Simulation summary

| Compound | Symmetry | Case | Theory | Remark | Result |
|---|---|---|---|---|---|
| fluorite-type AuIn2 | - | - | r2SCAN | - | density of states within about 0.2 eV of the Fermi level 0.334 states/eV per atom; mean Fermi velocity 11.99 10⁵ m/s; Drude plasma energy (mean over directions) 7.572 eV; resistivity times mean free path, ρλ (mean over directions) 11.07 10⁻¹⁶ Ω m² |
| rhombohedral InTlSe2 | No. 160 | - | TASK | - | density of states within about 0.2 eV of the Fermi level 0.097 states/eV per atom |
| rhombohedral CuGeAsSe | No. 160 | - | HSE06 | - | density of states within about 0.2 eV of the Fermi level 0.032 states/eV per atom |
| RhCu2In | P4/mmm | - | r2SCAN+D3(BJ)-ATM+SOC | - | density of states within about 0.2 eV of the Fermi level 0.234 states/eV per atom; mean Fermi velocity 6.946 10⁵ m/s |
| tetragonal Zr2Ge | No. 140 | - | rev-vdW-DF2 | - | density of states within about 0.2 eV of the Fermi level 0.514 states/eV per atom |
| monoclinic WMo5 | No. 12 | - | SOGGA11 | doubtful: the average over energy may be far from the value at the Fermi level itself, and can even change the other way | density of states within about 0.2 eV of the Fermi level 0.610 states/eV per atom |
| hexagonal MgSrCu2 | No. 194 | - | LDA | - | density of states within about 0.2 eV of the Fermi level 0.454 states/eV per atom |
| tetragonal ScTaP2 | No. 123 | - | r2SCAN+SOC | - | density of states within about 0.2 eV of the Fermi level 0.480 states/eV per atom; mean Fermi velocity 6.941 10⁵ m/s |
| tetragonal Ta2V2WMo | No. 99 | on the lattice of Ta2V2WCr | PBEsol+SOC | - | density of states within about 0.2 eV of the Fermi level 0.984 states/eV per atom |
| orthorhombic TiTa2C3 | No. 71 | on the lattice of HfTa2C3 | MS2 | - | density of states within about 0.2 eV of the Fermi level 0.314 states/eV per atom |
| tetragonal Zr4CN3 | No. 139 | - | AM05 | - | density of states within about 0.2 eV of the Fermi level 0.289 states/eV per atom |
| LaRh2Si2N | I4/mmm | - | HISS | - | density of states within about 0.2 eV of the Fermi level 0.234 states/eV per atom |
| tetragonal Zr2AuCu | No. 123 | - | PBEsol | doubtful | density of states within about 0.2 eV of the Fermi level 1.141 states/eV per atom |
| tetragonal Hf2Ge | No. 140 | +3% shear strain between [001] and [110] | AM05 | - | density of states within about 0.2 eV of the Fermi level 0.388 states/eV per atom |
| tetragonal CeOsSi3 | No. 107 | - | optPBE-vdW | - | density of states within about 0.2 eV of the Fermi level 1.041 states/eV per atom |
| hexagonal LaAgSb | No. 194 | - | LDA | - | density of states within about 0.2 eV of the Fermi level 0.780 states/eV per atom |
| orthorhombic niobium diboride | No. 59 | - | r2SCAN+SOC | - | density of states within about 0.2 eV of the Fermi level 0.551 states/eV per atom |
| orthorhombic ordered ScP0.25As0.75 | No. 65 | -1.5% uniaxial strain along [010] | PBEsol | - | density of states within about 0.2 eV of the Fermi level 0.141 states/eV per atom; energy relative to the unstrained cell 3.071 meV/atom; uniaxial stress, positive in tension -3.491 GPa |
| orthorhombic V6RuMo | No. 38 | - | r2SCAN | - | density of states within about 0.2 eV of the Fermi level 1.017 states/eV per atom |
| orthorhombic ordered YSb0.2As0.8 | No. 71 | - | r2SCAN | - | density of states within about 0.2 eV of the Fermi level 0.088 states/eV per atom |
| orthorhombic CaRhAg | No. 74 | - | r2SCAN | - | density of states within about 0.2 eV of the Fermi level 0.678 states/eV per atom; Drude plasma energy (mean over directions) 3.757 eV; resistivity times mean free path, ρλ (mean over directions) 14.84 10⁻¹⁶ Ω m² |
| trigonal Hf4Al2CB | No. 164 | - | PBEsol | - | density of states within about 0.2 eV of the Fermi level 0.502 states/eV per atom; shear modulus (Hill average) 89.13 GPa; Young's modulus (Hill average) 216.5 GPa; elastic constant C11 249.1 GPa; elastic constant C12 76.04 GPa; elastic constant C13 61.89 GPa |
| hexagonal SrAuSb | No. 187 | -0.8% uniaxial strain along [11-20] | PBEsol | - | density of states within about 0.2 eV of the Fermi level 0.210 states/eV per atom; energy relative to the unstrained cell 0.628 meV/atom; uniaxial stress, positive in tension -0.779 GPa |
| tetragonal MgPd5P | No. 123 | - | vdW-DF-cx | - | density of states within about 0.2 eV of the Fermi level 0.304 states/eV per atom |
| trigonal La3P2S | No. 164 | - | HSE06 | - | density of states within about 0.2 eV of the Fermi level 0.260 states/eV per atom |
| tetragonal RuRhAl2 | No. 123 | - | PBEsol | - | density of states within about 0.2 eV of the Fermi level 0.451 states/eV per atom; mean Fermi velocity 5.380 10⁵ m/s; shear modulus (Hill average) 123.0 GPa; Young's modulus (Hill average) 310.5 GPa; elastic constant C11 382.1 GPa; elastic constant C12 131.0 GPa |
| orthorhombic ordered Hf0.25Zr0.75N | No. 47 | - | PBEsol | - | density of states within about 0.2 eV of the Fermi level 0.308 states/eV per atom; shear modulus (Hill average) 167.6 GPa; Young's modulus (Hill average) 417.2 GPa; Poisson's ratio (Hill average) 0.245; longitudinal speed of sound in a polycrystal 7.418 km/s; transverse speed of sound in a polycrystal 4.310 km/s |
| orthorhombic BaCaIrAgN | No. 74 | -1% biaxial strain in the (001) plane | BEEF-vdW | - | density of states within about 0.2 eV of the Fermi level 0.446 states/eV per atom; energy relative to the unstrained cell 2.668 meV/atom; mean in-plane stress, positive in tension -1.855 GPa |
| MoPdZn2 | P4/mmm | on the lattice of NbPdZn2 | r2SCAN | - | density of states within about 0.2 eV of the Fermi level 0.538 states/eV per atom; mean Fermi velocity 4.760 10⁵ m/s; Drude plasma energy (mean over directions) 5.262 eV; Drude plasma energy (in the basal plane) 5.724 eV; Drude plasma energy (along c) 4.187 eV; resistivity times mean free path, ρλ (mean over directions) 10.24 10⁻¹⁶ Ω m² |
| hexagonal Nb2AuC | No. 194 | - | r2SCAN | - | density of states within about 0.2 eV of the Fermi level 0.514 states/eV per atom |
| rhombohedral LaCu | No. 166 | - | r2SCAN | - | density of states within about 0.2 eV of the Fermi level 1.179 states/eV per atom; Drude plasma energy (along c) 2.652 eV; resistivity times mean free path, ρλ (mean over directions) 14.82 10⁻¹⁶ Ω m²; resistivity times mean free path, ρλ (in the basal plane) 13.55 10⁻¹⁶ Ω m²; resistivity times mean free path, ρλ (along c) 18.20 10⁻¹⁶ Ω m² |
| B2 PdCu | No. 221 | - | PBEsol+SOC | - | density of states within about 0.2 eV of the Fermi level 1.007 states/eV per atom |